Calculated properties

[DD-r²SCAN] wurtzite ZnO, substitutional Na on the Zn site (Na_Zn), in its lowest form at each charge (remark: not checked against measurements): Ω_rel for q = -1 with E_F at the valence-band maximum = 4.5 Å3, Ω_rel for q = -1 with E_F at the conduction-band minimum = 2.0 Å3, strain derivative of the defect formation energy, dE_f/dε, for biaxial tension in the (001) plane, q = -1, E_F at the VBM = -45 meV/%, formation energy change per unit tensile strain under [100] uniaxial stress, q = -1, E_F at the valence band maximum = -12 meV/%
[r2SCAN] TaSi2 [P6_222, no. 180], substitutional Ti on the Si site (Ti_Si): point-defect relaxation volume from a 243-site supercell calculation = 6.1 Å3, d_min(defect–Si) = 2.61 Å, off-centre displacement of the Ti defect atom from its site = 0.11 Å, Q_Bader(Ti), defect atom = 1.18 e
[r2SCAN] wurtzite GaN, substitutional Mo on the Ga site (Mo_Ga), in its lowest form at each charge (remark: not checked against measurements): Ω_rel for q = +1 with E_F at the valence-band maximum = 5.1 Å3, Ω_rel for q = +1 with E_F at the conduction-band minimum = 10.8 Å3, strain derivative of the defect formation energy, dE_f/dε, for biaxial tension in the (001) plane, q = +1, E_F at the VBM = -154 meV/%, formation energy change per unit tensile strain under [100] uniaxial stress, q = +1, E_F at the valence band maximum = -52 meV/%
[DD-r²SCAN] cubic diamond (C), Al-B pair (Al_C–B_C), in its lowest form at each charge: Ω_rel for q = +1 with E_F at the valence-band maximum = 10.5 Å3, Ω_rel for q = +1 with E_F at the conduction-band minimum = 11.3 Å3, minimum dE_f/dε over defect orientations for biaxial tensile strain in the (001) plane, q = +1, E_F at the VBM = -594 meV/%, upper bound over defect orientations of the formation energy change per unit tensile biaxial strain in the (001) plane, charge +1, Fermi level at VBM = -523 meV/%, lowest slope of formation energy vs. tensile strain among defect orientations, uniaxial stress along [110], charge +1, Fermi level at the valence band maximum = -362 meV/%, formation energy change per unit tensile strain under [110] uniaxial stress, highest value over orientations, q = +1, E_F at the valence band maximum = -226 meV/%
[HSE06] ZB GaAs, H interstitial (H_i), in the lowest form on its migration path (remark: the same calculation in r2SCAN missed its lab check): Ω_rel for q = +1 with E_F at the valence-band maximum = 13.1 Å3, Ω_rel for q = +1 with E_F at the conduction-band minimum = 32.0 Å3
[r2SCAN] hcp Ru [P63/mmc], vanadium (V, which isn't a vacancy) on Ru's site next to a vacancy of Ru, in the lowest form on its migration path (remark: a rival form or path lies close; the same calculation in PBEsol missed its lab check): defect relaxation volume = -4.4 Å3
[HSE06] β-Ga2O3, substitutional Rh on the Ga site (Rh_Ga), in its lowest form at each charge (remark: not checked against measurements): Ω_rel for q = +2 with E_F at the valence-band maximum = 1.9 Å3, Ω_rel for q = +2 with E_F at the conduction-band minimum = 16.7 Å3
[HSE06] c-Si, B-Sb pair (B_Si–Sb_Si), in its lowest form at each charge: relaxation volume of the defect with charge 0 = -6.0 Å3, slope of the defect formation energy versus biaxial strain in the (001) plane (tensile positive) for charge state 0 = 46 meV/%, lowest slope of formation energy vs. tensile strain among defect orientations, uniaxial stress along [110], charge 0 = 17 meV/%, strain derivative of the defect formation energy for uniaxial stress along [110] (tensile strain positive), charge state 0, maximum over defect orientations = 27 meV/%
[r2SCAN] m-HfO2, substitutional Y on the Hf site (Y_Hf), in its lowest form at each charge (remark: not checked against measurements): Ω_rel for q = -1 with E_F at the valence-band maximum = 7.8 Å3, Ω_rel for q = -1 with E_F at the conduction-band minimum = 6.9 Å3, strain derivative of the defect formation energy, dE_f/dε, for biaxial tension in the (001) plane, q = -1, E_F at the VBM = -156 meV/%, formation energy change per unit tensile strain under [100] uniaxial stress, q = -1, E_F at the valence band maximum = -80 meV/%
[PBEsol] MnP-type NiSi, substitutional Mg on the Ni site (Mg_Ni) (remark: not checked against measurements): defect relaxation volume = 9.9 Å3, strain derivative of the formation energy under tensile biaxial strain in the (001) plane = -133 meV/%, slope of defect formation energy vs. axial tensile strain, uniaxial stress in the [100] direction = -33 meV/%
[DD-r²SCAN] InGaZnO4 [P2/m, no. 10], Ga-on-In antisite defect (Ga_In), with its cations ordered, in its lowest form at each charge (remark: not checked against measurements): relaxation volume of the defect with charge 0 = -7.0 Å3, slope of the defect formation energy versus biaxial strain in the (001) plane (tensile positive) for charge state 0 = 176 meV/%, dE_f/dε (uniaxial stress ∥ [100], tensile ε > 0, q = 0) = 52 meV/%
[r2SCAN] corundum (Al2O3), substitutional Fe on the Al site (Fe_Al), in its lowest form at each charge (remark: not checked against measurements): relaxation volume of the defect with charge 0 = 4.3 Å3
[DD-r²SCAN] cubic In2O3, substitutional Pt on the In site (Pt_In), in its lowest form at each charge (remark: not checked against measurements): Ω_rel for q = +1 with E_F at the valence-band maximum = -5.4 Å3, Ω_rel for q = +1 with E_F at the conduction-band minimum = 0.3 Å3, strain derivative of the defect formation energy, dE_f/dε, for biaxial tension in the (001) plane, q = +1, E_F at the VBM = 63 meV/%, lowest slope of formation energy vs. tensile strain among defect orientations, uniaxial stress along [110], charge +1, Fermi level at the valence band maximum = 21 meV/%, formation energy change per unit tensile strain under [110] uniaxial stress, highest value over orientations, q = +1, E_F at the valence band maximum = 22 meV/%
[r2SCAN] HfZrO4 [Pc], Al on Hf's site next to a vacancy of O, an ordered alloy, in its lowest form at each charge (remark: not checked against measurements): Ω_rel for q = -1 with E_F at the valence-band maximum = -5.9 Å3, Ω_rel for q = -1 with E_F at the conduction-band minimum = -8.0 Å3, strain derivative of the defect formation energy, dE_f/dε, for biaxial tension in the (001) plane, q = -1, E_F at the VBM = 70 meV/%, formation energy change per unit tensile strain under [100] uniaxial stress, q = -1, E_F at the valence band maximum = 24 meV/%
[HSE06] HfSiO4 [I41/amd], Y on Hf's site, in its lowest form at each charge (remark: not checked against measurements): relaxation volume of the defect with charge 0 = 9.9 Å3
[PBEsol] CsCl-type RuAl, substitutional Be on the Al site (Be_Al) (remark: not checked against measurements): defect relaxation volume = -4.6 Å3, strain derivative of the formation energy under tensile biaxial strain in the (001) plane = 66 meV/%, slope of defect formation energy vs. axial tensile strain, uniaxial stress in the [100] direction = 22 meV/%